According to r2SCAN on r2SCAN+rVV10 geometries, a free-standing (100) slab of polar orthorhombic (Pca21) HfO₂ with 6 cation layers (polar axis c, 1×2 cell, bare, 1 Y for Hf and 1 interstitial H per 51 Å² cell, dopants in the outermost cation layer) (remark: the same calculation in r2SCAN+rVV10 missed its lab check; the doped film is only metastable; the doped film is only metastable with the dopants in the middle) has an E_seg(Y) relative to the slab's central layers (negative means segregation is preferred) of -1.762 eV per Y.